Simulation summary

Task: estimate the rev-vdW-DF2 on r²SCAN+rVV10 geometries result for the reaction Si-O + H2 → Si-H + H-O of one molecule with one Si-O bond in Si$_{4}$O$_{5}$N$_{2}$ (amorphous) (representative scissile bond of 1.65 Å, attacked Si center bearing 2 O and 2 N, departing O 2-fold coordinated by Si with a bond angle of 139°) (remark: barely checked against measurements; a learned potential made the glass; probably about 0.2 eV too low, to judge by coupled cluster on molecules; the highest of 2 saddles).
Answer: transition-state energy relative to the gas-phase molecule and pristine glass 2.54 eV and reaction barrier measured from the molecule's most stable state beside the bond 2.36 eV

Q: What does r2SCAN give for a Ga atom (bonded to 4 O at 1.82 to 1.88 Å) in a-Ga-Zn-O (cation ratio Ga:Zn = 5:1) (defect-free quenched configuration #4) (remark: such values missed their lab check; a learned potential made the glass)?
A: The C_Q (e²qQ/h) of ⁷¹Ga is 14.0 MHz and the EFG asymmetry parameter η is 0.26.

Task: estimate the r²SCAN+rVV10//rev-vdW-DF2 result for MoO$_{2}$Cl* dissociation into MoO$_{2}$* and Cl* on Si-terminated Mo$_{3}$Si(110) with 8.9 preadsorbed O atoms per nm² (slab cell with a surface area of 1.35 nm²) (remark: the same calculation in rev-vdW-DF2 missed its lab check on clean surfaces' barriers; the surface itself rearranges; the layer rearranges into a higher form than its reference, and a lower one may exist; the layer has a lower arrangement that the search missed).
Answer: transition-state energy relative to the adsorbed reactant 0.98 eV

Task: estimate the r²SCAN with a full core hole result for an O atom (of a hydroxyl; neighbours In at 2.23 Å (which has 5 O), In at 2.31 Å (5 O), In at 2.38 Å (5 O); H at 0.980 Å; 0.98 Å from the defect) at interstitial H (charge +1; as a hydroxyl; nearest metals In at 2.6 Å, In at 2.7 Å, In at 2.8 Å, In at 2.9 Å and In at 2.9 Å) in a-In$_{2}$O$_{3}$ (1 eV broadening, energies calibrated against the measured ZnO peak) (remark: such values missed their lab check; a learned potential made the glass).
Answer: E$_{onset}$ (O K-edge, σ = 0.25 Mb) 533.18 eV, intensity-weighted mean energy of the O K-edge absorption (528–548 eV) 539.18 eV, photon energy of the 1st of 2 absorption maxima at the oxygen K edge 536.7 eV and energy of the 2nd of 2 peaks in the O K-edge XANES 538.9 eV

Task: estimate the rev-vdW-DF2 result for HI adsorbed on Mo(110) with a precoverage of 2.9 (CH$_{3}$)$_{3}$CN nm⁻² (slab cell with a surface area of 1.75 nm²) (remark: this method missed its lab check on clean surfaces).
Answer: surface binding energy of the adsorbate, E$_{b}$ (negative if bound) -0.65 eV

Task: estimate the PBEsol on HSE06 geometries result for Os on Al's site in wurtzite AlN (P63mc) (charge -1, spin 1, about C3v symmetry, nucleus: Al with 4 N at 1.82 to 1.90 Å, 3.14 Å from the atom with the most spin, mean of 6 alike).
Answer: quadrupole coupling constant C$_{Q}$(²⁷Al) -5.19 MHz and Voronoi spin population of the atom 0.032 electrons

Task: estimate the r²SCAN ΔSCF on r²SCAN+rVV10 geometries result for a C atom (bonded to O and Cr, and to O of the surface) of intact adsorbed Cr(CO)6 on hydroxylated m-HfO$_{2}$(-111) slab with 2.3 singly coordinated and 2.3 bridge-bonded OH groups per nm² of surface (areal coverage of 0.76 per square nanometer) (remark: not checked against measurements; a bond of the surface opens).
Answer: initial-state C 1s core-level shift vs. C bonded to O and Cr in gas-phase Cr(CO)$_{6}$ 0.23 eV

Q: What does G0W0@ωB97X-D3(BJ)//ωB97X-D3(BJ) give for gaseous Co(iPr-amd) (name: (N,N'-diisopropylacetamidinato)cobalt) (remark: not checked against measurements)?
A: The BE of occupied level 7 (levels counted from the highest, degeneracies grouped) is 7.9 eV, the BE of occupied level 8 (levels counted from the highest, degeneracies grouped) is 8.1 eV, the BE of occupied level 9 (levels counted from the highest, degeneracies grouped) is 9.2 eV, the BE of occupied level 10 (levels counted from the highest, degeneracies grouped) is 9.7 eV, the BE of occupied level 11 (levels counted from the highest, degeneracies grouped) is 9.9 eV and the BE of occupied level 12 (levels counted from the highest, degeneracies grouped) is 10.1 eV.

Task: estimate the PBEsol on r²SCAN geometries result for Pd on Nb's site in NbN (P-6m2) (remark: not checked against measurements).
Answer: solution energy of Pd relative to bulk Pd and bulk Nb 3.85 eV

Q: What does ωB97M-V//ωB97X-D3(BJ) give for the gas-phase dissociative ionization e⁻ + Sc(OEt)3 → Sc(OEt)2 + OEt⁺ (rearranged) + 2 e⁻ (remark: not checked against measurements)?
A: The E$_{th}$ (thermochemical, 0 K) is 11.10 eV.

Q: What does B2GP-PLYP-D3(BJ)//ωB97X-D3(BJ) give for the TiCl$_{3}$(py)⁺/Cl⁻ ion pair formed from gas-phase TiCl$_{4}$(py) by electron impact, e⁻ + TiCl$_{4}$(py) → TiCl$_{3}$(py)⁺ + Cl⁻ + e⁻ (py: pyridine) (remark: not checked against measurements)?
A: The E$_{th}$ (thermochemical, 0 K) is 6.39 eV.

Task: estimate the HSE06 on r²SCAN geometries result for an In atom (bonded to 6 O; 3.51 Å from the defect) at an O vacancy (charge +2; the missing O was bonded to 2 In and 1 Ga; nearest metals Ga at 2.2 Å, In at 2.5 Å, Ga at 2.5 Å, In at 2.9 Å and In at 3.5 Å) in amorphous In-Ga oxide (In:Ga = 1:2) (remark: such values missed their lab check, which had only other elements; a learned potential made the glass).
Answer: QCC C_Q for In-115 -126 MHz